First-principles data

When the PtSi(011) surface reaction SiCl3OC(CH3)(CHC(CH3)(O)) → SiCl2OC(CH3)(CHC(CH3)(O)) + Cl (all species adsorbed, Si termination, axes b < a < c) is calculated with harmonic transition-state theory on rev-vdW-DF2 (remark: this method missed its lab check on barriers; a lower, chelated state may have been missed), the log10 kf(200 °C) in s⁻¹ is 3.2, the log10 kf(300 °C) in s⁻¹ is 4.8 and the log10 kf(400 °C) in s⁻¹ is 5.9.
We ran harmonic transition-state theory on r2SCAN+rVV10//rev-vdW-DF2 on the reaction MoO2Cl2* → MoO2Cl* + Cl* on Mo(111) (remark: the same calculation in rev-vdW-DF2 missed its lab check on barriers; the barrier may be too low, as DFT didn't follow the whole path; it probably has a faster way to split) and found that its log10 kf(200 °C) in s⁻¹ is 11.7, its log10 kf(300 °C) in s⁻¹ is 11.9, its log10 kf(400 °C) in s⁻¹ is 12.1, its log10 of the reverse rate constant in s⁻¹ at 300 °C, per site at unit coverages is 5.0 and its log10 of the reactive sticking probability at 300 °C is 0.0.
When the surface reaction Ru(CH2CHCHCH2)* + O* = Ru* + CH2CHCHCH2O* on the (0001) facet of Ru is calculated with harmonic transition-state theory on r2SCAN+rVV10//rev-vdW-DF2 (remark: the same calculation in rev-vdW-DF2 missed its lab check on barriers), the base-10 logarithm of the per-site forward rate constant in s⁻¹ at 200 °C and unit coverages is -12.1, the base-10 logarithm of the per-site forward rate constant in s⁻¹ at 300 °C and unit coverages is -7.6, the base-10 logarithm of the per-site forward rate constant in s⁻¹ at 400 °C and unit coverages is -4.4 and the log10 of the reverse rate constant in s⁻¹ at 300 °C, per site at unit coverages is 1.8.
We ran harmonic transition-state theory on r2SCAN+rVV10//rev-vdW-DF2 on C2* decomposition to 2 C* over Al3Ta(110) with Al termination (remark: the same calculation in rev-vdW-DF2 missed its lab check on barriers; a much lower path may exist) and found that its log10 kf(200 °C) in s⁻¹ is -12.5, its log10 kf(300 °C) in s⁻¹ is -8.0, its log10 kf(400 °C) in s⁻¹ is -4.9 and its log10 of the reverse rate constant in s⁻¹ at 300 °C, per site at unit coverages is 3.2.
We ran harmonic transition-state theory on RPBE//rev-vdW-DF2 on the reaction CH3OH* → CH3O* + H* on Ni/Si-terminated NiSi(111) and found that its log10 kf(200 °C) in s⁻¹ is 10.9, its log10 kf(300 °C) in s⁻¹ is 11.2, its log10 kf(400 °C) in s⁻¹ is 11.5, its log10 of the reverse rate constant in s⁻¹ at 300 °C, per site at unit coverages is -1.6 and its log10 of the reactive sticking probability at 300 °C is -3.6.
We ran harmonic transition-state theory on r2SCAN+rVV10//rev-vdW-DF2 on the reaction Ir(CH2CHCH2)3* → Ir(CH2CHCH2)2(CH2CHCH)* + H* on Al/Ir-terminated IrAl(110) (remark: the same calculation in rev-vdW-DF2 missed its lab check on barriers; the barrier may be too low, as DFT didn't follow the whole path) and found that its log10 kf(200 °C) in s⁻¹ is 10.3, its log10 kf(300 °C) in s⁻¹ is 10.8, its log10 kf(400 °C) in s⁻¹ is 11.1, its log10 of the reverse rate constant in s⁻¹ at 300 °C, per site at unit coverages is -15.5 and its log10 of the reactive sticking probability at 300 °C is -0.1.
When the elementary step CH3C(CH2)(CH3)N* + * → CH3C(CH2)CH3* + N* on tetragonal MoSi2(112) with Si termination is calculated with harmonic transition-state theory on rev-vdW-DF2 (remark: this method missed its lab check on barriers; the surface itself rearranges), the log10 kf(200 °C) in s⁻¹ is 5.9, the log10 kf(300 °C) in s⁻¹ is 7.4, the log10 kf(400 °C) in s⁻¹ is 8.4 and the log10 of the reverse rate constant in s⁻¹ at 300 °C, per site at unit coverages is 8.1.
We ran harmonic transition-state theory on r2SCAN+rVV10//rev-vdW-DF2 on the elementary step WBr5* + * → WBr4* + Br* on tetragonal WSi2(112) with Si termination (remark: the same calculation in rev-vdW-DF2 missed its lab check on barriers; the barrier may be too low, as DFT didn't follow the whole path) and found that its log10 kf(200 °C) in s⁻¹ is 11.8, its log10 kf(300 °C) in s⁻¹ is 11.9, its log10 kf(400 °C) in s⁻¹ is 12.1 and its log10 of the reactive sticking probability at 300 °C is 0.0.
When the reaction SiCl2F* → SiCl2* + F* on Ni-terminated δ-Ni2Si(100) (axes b < a < c) is calculated with harmonic transition-state theory on rev-vdW-DF2 (remark: this method missed its lab check on barriers), the log10 kf(200 °C) in s⁻¹ is 1.4, the log10 kf(300 °C) in s⁻¹ is 3.4, the log10 kf(400 °C) in s⁻¹ is 4.8 and the log10 of the reverse rate constant in s⁻¹ at 300 °C, per site at unit coverages is 8.1.
When cleavage of chlorine from surface-bound SiHCl3, with SiHCl2 and Cl both staying adsorbed, on CoSi2(111) terminated by silicon is calculated with harmonic transition-state theory on RPBE//rev-vdW-DF2 (remark: the reactant is unbound in this method, so this means little), the log10 kf(200 °C) in s⁻¹ is -1.6, the log10 kf(300 °C) in s⁻¹ is 0.8 and the log10 kf(400 °C) in s⁻¹ is 2.5.
We ran harmonic transition-state theory on optB88-vdW//rev-vdW-DF2 on the elementary step BCl2* + * → BCl* + Cl* on Ir(111) (remark: the same calculation in rev-vdW-DF2 missed its lab check on barriers) and found that its log10 kf(200 °C) in s⁻¹ is 12.0, its log10 kf(300 °C) in s⁻¹ is 12.2, its log10 kf(400 °C) in s⁻¹ is 12.3 and its log10 of the reverse rate constant in s⁻¹ at 300 °C, per site at unit coverages is 6.4.
We ran harmonic transition-state theory on r2SCAN+rVV10//rev-vdW-DF2 on the reaction Al(C2H5)3* + ScCp2Cl* → Al(C2H5)3Cl* + ScCp2* on Al/Sc-terminated Al3Sc(111) (remark: the same calculation in rev-vdW-DF2 missed its lab check on barriers) and found that its base-10 logarithm of the per-site forward rate constant in s⁻¹ at 200 °C and unit coverages is 3.9, its base-10 logarithm of the per-site forward rate constant in s⁻¹ at 300 °C and unit coverages is 5.5, its base-10 logarithm of the per-site forward rate constant in s⁻¹ at 400 °C and unit coverages is 6.6 and its log10 of the reverse rate constant in s⁻¹ at 300 °C, per site at unit coverages is 9.5.
We ran harmonic transition-state theory on r2SCAN+rVV10//rev-vdW-DF2 on the step TiHI3* + H* → TiI3* + H2* on Al3Ti(110) with Al termination (remark: the same calculation in rev-vdW-DF2 missed its lab check on barriers; may include the slab's own magnetism; the saddle is only one stage's, and another may be higher; DFT didn't follow the whole path) and found that its base-10 logarithm of the per-site forward rate constant in s⁻¹ at 200 °C and unit coverages is 5.7, its base-10 logarithm of the per-site forward rate constant in s⁻¹ at 300 °C and unit coverages is 7.3, its base-10 logarithm of the per-site forward rate constant in s⁻¹ at 400 °C and unit coverages is 8.4 and its log10 of the reverse rate constant in s⁻¹ at 300 °C, per site at unit coverages is 7.5.
We ran harmonic transition-state theory on r2SCAN+rVV10//rev-vdW-DF2 on the reaction Al(C2H5)3* → Al(C2H5)2* + C2H5* on Al/Ni-terminated NiAl(110) precovered with 6.4 Cl per nm² (0.94 nm² cell) (remark: the same calculation in rev-vdW-DF2 missed its lab check on clean surfaces' barriers; the layer rearranges into a higher form than its reference, and a lower one may exist; it may split as it lands; the search may have missed a lower arrangement of the layer; may be too fast, as any rise to the separated fragments isn't counted) and found that its log10 kf(200 °C) in s⁻¹ is 10.8, its log10 kf(300 °C) in s⁻¹ is 10.9 and its log10 kf(400 °C) in s⁻¹ is 11.0.
We ran harmonic transition-state theory on r2SCAN+rVV10//rev-vdW-DF2 on the reaction cod* → cyclo[CH2CH2CHCHCH2CHCHCH]* + H* on Rh(211) (cod: 1,5-cyclooctadiene) (remark: the same calculation in rev-vdW-DF2 missed its lab check on barriers; the slab's lower magnetic state isn't used) and found that its log10 kf(200 °C) in s⁻¹ is 10.7, its log10 kf(300 °C) in s⁻¹ is 11.0, its log10 kf(400 °C) in s⁻¹ is 11.2, its log10 of the reverse rate constant in s⁻¹ at 300 °C, per site at unit coverages is 5.7 and its log10 of the reactive sticking probability at 300 °C is 0.0.
When the reaction SiBr3I* → SiBr2I* + Br* on Si-terminated ZrSi2(021) (axes c < a < b) is calculated with harmonic transition-state theory on r2SCAN+rVV10//rev-vdW-DF2 (remark: the same calculation in rev-vdW-DF2 missed its lab check on barriers; the path may rise further; only an estimate, as no saddle converged), the log10 kf(200 °C) in s⁻¹ is 11.9, the log10 kf(300 °C) in s⁻¹ is 12.0, the log10 kf(400 °C) in s⁻¹ is 12.0, the log10 of the reverse rate constant in s⁻¹ at 300 °C, per site at unit coverages is -4.9 and the log10 of the reactive sticking probability at 300 °C is -0.1.
When *Mo(NH2)(HF)F → *Mo(NH2)F + *HF on β-Mo2N(001) (Mo/N-terminated) is calculated with harmonic transition-state theory on rev-vdW-DF2 (remark: this method missed its lab check on barriers), the log10 kf(200 °C) in s⁻¹ is 11.8, the log10 kf(300 °C) in s⁻¹ is 12.0, the log10 kf(400 °C) in s⁻¹ is 12.2 and the log10 of the reverse rate constant in s⁻¹ at 300 °C, per site at unit coverages is 11.9.
When the reaction Ti(N(CH3)2)2(Cp)* → Ti(N(CH3)2)2* + (Cp)* on Si-terminated C49-TiSi2(021) (axes a < c < b) is calculated with harmonic transition-state theory on rev-vdW-DF2 (remark: this method missed its lab check on barriers; only an estimate, as no saddle converged), the log10 kf(200 °C) in s⁻¹ is -0.4, the log10 kf(300 °C) in s⁻¹ is 2.0, the log10 kf(400 °C) in s⁻¹ is 3.7 and the log10 of the reverse rate constant in s⁻¹ at 300 °C, per site at unit coverages is 2.2.
When the elementary step Pt(CH3)2* + H* → Pt(CH3)* + CH4* on Pt(111) is calculated with harmonic transition-state theory on optB88-vdW//rev-vdW-DF2 (remark: the same calculation in rev-vdW-DF2 missed its lab check on barriers), the base-10 logarithm of the per-site forward rate constant in s⁻¹ at 200 °C and unit coverages is 3.8, the base-10 logarithm of the per-site forward rate constant in s⁻¹ at 300 °C and unit coverages is 5.4, the base-10 logarithm of the per-site forward rate constant in s⁻¹ at 400 °C and unit coverages is 6.5 and the log10 of the reverse rate constant in s⁻¹ at 300 °C, per site at unit coverages is 4.4.
We ran harmonic transition-state theory on RPBE//rev-vdW-DF2 on the reaction SiBrI2* → SiBrI* + I* on Si-terminated Mo3Si(110) and found that its log10 kf(200 °C) in s⁻¹ is 10.6, its log10 kf(300 °C) in s⁻¹ is 10.9, its log10 kf(400 °C) in s⁻¹ is 11.2 and its log10 of the reverse rate constant in s⁻¹ at 300 °C, per site at unit coverages is 10.8.
We ran harmonic transition-state theory on r2SCAN+rVV10//rev-vdW-DF2 on the step Si3H8* + F* → SiH3SiH2SiH2* + HF* on TaSi2(10-12) with Si termination (remark: the same calculation in rev-vdW-DF2 missed its lab check on barriers; a lower path, on which other bonds change too, may exist; only an estimate, as no saddle converged) and found that its base-10 logarithm of the per-site forward rate constant in s⁻¹ at 200 °C and unit coverages is -7.3, its base-10 logarithm of the per-site forward rate constant in s⁻¹ at 300 °C and unit coverages is -3.6, its base-10 logarithm of the per-site forward rate constant in s⁻¹ at 400 °C and unit coverages is -1.0 and its log10 of the reverse rate constant in s⁻¹ at 300 °C, per site at unit coverages is -1.0.
We ran harmonic transition-state theory on rev-vdW-DF2 on the reaction Ni(tmeda)* + O* → Ni(CH3N(CH3)CH2CHN(CH3)CH3)* + OH* on Ni(111) (tmeda: tetramethylethylenediamine) (remark: this method missed its lab check on barriers; a lower minimum lies just before the saddle) and found that its base-10 logarithm of the per-site forward rate constant in s⁻¹ at 200 °C and unit coverages is -3.4, its base-10 logarithm of the per-site forward rate constant in s⁻¹ at 300 °C and unit coverages is -0.5 and its base-10 logarithm of the per-site forward rate constant in s⁻¹ at 400 °C and unit coverages is 1.5.